Calculated properties

PbMgS$_{2}$ (R$\bar{3}$m), at 1.5 gigapascals | PBEsol | mean atomic volume: 21 Å³/atom
CsLi$_{2}$AsO$_{4}$ (I$\bar{4}$2m) | MACE-MPA-0+D3(BJ) (machine-learned potential) | mean atomic volume: 15 Å³/atom
Sr$_{2}$AlNbO$_{6}$ (Fm$\bar{3}$m), biaxially strained by +3% in the (001) plane | r2SCAN | mean atomic volume: 12 Å³/atom
AgHgPS2O2 (C2) | SG4 | mean atomic volume: 20 Å³/atom
Co$_{9}$ZnGa$_{2}$ (P4/mmm) | GAM | mean atomic volume: 12 Å³/atom
Pt$_{4}$GeSe$_{5}$ (R$\bar{3}$m) | PET-OMat-S (machine-learned potential) | mean atomic volume: 19 Å³/atom
CsCl-type LaIn | WC | mean atomic volume: 30 Å³/atom
C$_{2}$H$_{8}$ClNOSi (P$\bar{1}$) | rVV10 | mean atomic volume: 10 Å³/atom
Ti$_{4}$AlC$_{2}$O (P$\bar{6}$m2) | PBEsol | mean atomic volume: 12 Å³/atom
Ba$_{5}$Bi$_{2}$OTe (P4/mmm) | PBEsol | mean atomic volume: 38 Å³/atom
YZn$_{2}$Sn$_{2}$ (P4/nmm) | PET-OMat-S (machine-learned potential) (remark: doubtful: it relaxed to a cell whose proportions differ from the given one's by over 8%) | mean atomic volume: 23 Å³/atom
Ca$_{2}$Sn$_{3}$O$_{8}$ (C2/m) | PBEsol | mean atomic volume: 14 Å³/atom
Hf$_{2}$ZrNbS$_{8}$ (P3m1) | rev-vdW-DF2 | mean atomic volume: 21 Å³/atom
Cd$_{7}$BeS$_{6}$Se$_{2}$ (P3m1), biaxially strained by +1% in the (11$\bar{2}$0) plane | MACE-MPA-0 (machine-learned potential) | mean atomic volume: 26 Å³/atom
CuMn$_{2}$NbO$_{6}$ (R3) | r²SCAN+rVV10 | mean atomic volume: 11 Å³/atom
W$_{2}$N$_{3}$ (P6$_{3}$/mmc), +3.6% strain applied along the [0001] axis | rVV10 | mean atomic volume: 12 Å³/atom